{"compound": "IrNaSSe", "space_group": "R3m", "method": "PBEsol", "remark": "doubtful", "static dielectric constant": 14.9}